First-principles data

## MgMn$_2$P$_4$Rh$_2$ (No. 63)
r2SCAN+rVV10 results
remark: the magnetic order is undecided
net magnetic moment μ: 0.48 μB per atom

## Bi$_2$Pd$_2$Sn (No. 36)
r2SCAN+rVV10 results
net magnetic moment μ: 0.00 μB per atom